{"compound": "amorphous In-Zn-O with In:Zn = 2:1", "system": "O atom (bonded to 3 In and 1 Zn; 2.76 Å from the defect) at an O vacancy (charge +2; the missing O was bonded to 2 In and 2 Zn; nearest metals Zn at 2.1 Å, In at 2.4 Å, Zn at 2.5 Å, In at 2.7 Å and In at 3.2 Å)", "method": "LAK on r2SCAN geometries", "remark": "such values missed their lab check; a learned potential made the glass", "C_Q(¹⁷O) [MHz]": -2.29}
{"compound": "amorphous multicomponent oxide with In, Ga and Zn cations in a mole ratio of 3:2:1", "system": "O atom (bonded to 2 In and 2 Ga at 1.90 to 2.54 Å), defect-free, melt-quenched sample 7", "method": "HSE06 on r2SCAN geometries", "remark": "such values missed their lab check; a learned potential made the glass", "C_Q(¹⁷O) [MHz]": -2.96}
{"compound": "amorphous Ga-Zn oxide (Ga:Zn = 1:1)", "system": "O atom (neighbours Ga at 1.84 Å (which has 4 O), Ga at 1.93 Å (5 O), Zn at 2.02 Å (4 O); 2.47 Å from the defect) at an O vacancy with one H 2.4 Å away (charge -1; as H on metal; the missing O was bonded to 1 Ga and 2 Zn; the metals nearest to the vacant site are Ga at 1.4 Å, Zn at 1.6 Å, Zn at 1.7 Å, Ga at 3.3 Å and Ga at 3.4 Å)", "method": "HSE06 on r2SCAN geometries", "remark": "such values missed their lab check; a learned potential made the glass; metals trap two of the electrons", "C_Q(¹⁷O) [MHz]": -4.90, "η (EFG)": 0.70}
{"compound": "amorphous In-Ga-Zn oxide (In:Ga:Zn = 1:3:6)", "system": "O atom (bonded to 1 Ga and 3 Zn; 2.96 Å from the defect) at interstitial H (charge -1; as H on metal; nearest metals Zn at 1.7 Å, Zn at 1.7 Å, Zn at 3.1 Å, Zn at 3.1 Å and Zn at 3.3 Å)", "method": "LAK on r2SCAN geometries", "remark": "such values missed their lab check; a learned potential made the glass; usually not the lowest form at this charge; the sign means little, as η is near 1", "C_Q(¹⁷O) [MHz]": -2.08}